Calculated properties

1. pristine CoSi<sub>2</sub>(111) terminated by a complete Si–Co–Si triple layer, Si atom (in SiH2; bonded to 2 H, and to Co and 2 Si of the surface) of reacted SiH2I2 (split into SiH2 (on Co and Si) and 2 × I (on Co and Si)), surface coverage 0.91 nm⁻²: PBEsol ΔSCF on r2SCAN+rVV10 geometries (remark: its lab check passed, but had no case like this; other products may be lower) BE(Si 2p3/2) relative to the Fermi edge with single-line experimental calibration 99.55 eV, ΔE<sub>B</sub>(Si 2p3/2) relative to the substrate line -0.03 eV
2. Ru(0001) (clean surface), Si atom (bonded to C and 3 Cl) of intact adsorbed Si(nPr)Cl3, surface coverage 0.99 nm⁻²: PBEsol ΔSCF on r2SCAN+rVV10 geometries (remark: its lab check passed, but had no case like this; at best metastable, as a reacted form is lower) BE(Si 2p3/2) relative to the Fermi edge with single-line experimental calibration 102.49 eV
3. (111)-oriented silicon with its outermost atoms capped 1:1 by CH<sub>3</sub>, surface Si atom (bonded to 4 Si; 2.7 Å below the surface's top heavy atom; one of 9 alike): r2SCAN ΔSCF on r2SCAN+rVV10 geometries E<sub>B</sub>(Si 2p3/2) (E<sub>vac</sub> = 0, calibrated to one experimental line) 102.95 eV, ΔE<sub>B</sub>(Si 2p3/2) relative to the substrate line -0.10 eV, Si 2p3/2 BE shift from the substrate line (initial-state part only) -0.20 eV, final-state (screening) contribution to the Si 2p3/2 binding energy shift from the substrate line 0.10 eV
4. pristine C54 TiSi<sub>2</sub>(001), surface Si atom (bonded to Si, and to 3 O of the adsorbate; 0.5 Å above the adsorbate-free surface's top heavy atom) beside reacted O3 (split into 3 × O (on Si and Ti)), surface coverage 0.64 nm⁻²: RPBE ΔSCF on r2SCAN+rVV10 geometries (remark: its lab check passed, but had no case like this; the thin slab distorts; the surface is metastable, as it has a lower form; other products may be lower) BE(Si 2p3/2) relative to the Fermi edge with single-line experimental calibration 101.04 eV, ΔE<sub>B</sub>(Si 2p3/2) relative to the substrate line 1.96 eV
5. amorphous SiO<sub>2</sub> surface at a coverage of 4.1 OH per nm², Si atom (in Cl5Si2; bonded to 2 Cl and Si, and to O of the surface) of the adsorbed product of the step O-H* + Si2Cl6 → O-Si(SiCl3)Cl2* + HCl (SiCl3 = trichlorosilyl), surface coverage 0.69 nm⁻²: HSE06 ΔSCF on r2SCAN+rVV10 geometries (remark: its lab check passed, but had no case like this; one small patch, and a learned potential made the glass; the surface is metastable, as it has a lower form; the product may have lower forms) Si 2p3/2 XPS binding energy referred to the vacuum level of the surface before adsorption and calibrated to a single measured peak 108.68 eV, ΔE<sub>B</sub>(Si 2p3/2) relative to the substrate line -0.23 eV
6. bare RuAl(110), Si atom (in ISi; bonded to I, and to 2 Ru of the surface) of reacted SiI4 (split into ISi (on Ru) and 3 × I (on Ru)), coverage 1.00 per nm²: r2SCAN ΔSCF on r2SCAN+rVV10 geometries (remark: its lab check passed, but had no case like this; other products may be lower) BE(Si 2p3/2) relative to the Fermi edge with single-line experimental calibration 99.56 eV
7. bare NiSi(010), in the setting Pnma, whose b is the shortest axis, surface Si atom (bonded to 4 Ni and Si, and to N of the adsorbate; 0.2 Å above the adsorbate-free surface's top heavy atom; one of 2 alike) beside reacted N2H4 (split into 2 × NH2 (on Si)), coverage 0.89 per nm²: r2SCAN ΔSCF on r2SCAN+rVV10 geometries (remark: its lab check passed, but had no case like this; the thin slab distorts; the surface is metastable, as it has a lower form; other products may be lower) BE(Si 2p3/2) relative to the Fermi edge with single-line experimental calibration 99.58 eV, ΔE<sub>B</sub>(Si 2p3/2) relative to the substrate line 0.01 eV, Si 2p3/2 BE shift from the substrate line (initial-state part only) -0.24 eV, final-state (screening) contribution to the Si 2p3/2 binding energy shift from the substrate line 0.25 eV
8. Rh(111) (clean surface), Si atom (in SiH; bonded to H, and to 3 Rh of the surface) of reacted SiH3 (split into SiH (on Rh) and 2 × H (on Rh)), surface coverage 1.01 nm⁻²: PBEsol ΔSCF on r2SCAN+rVV10 geometries (remark: its lab check passed, but had no case like this; other products may be lower) BE(Si 2p3/2) relative to the Fermi edge with single-line experimental calibration 99.23 eV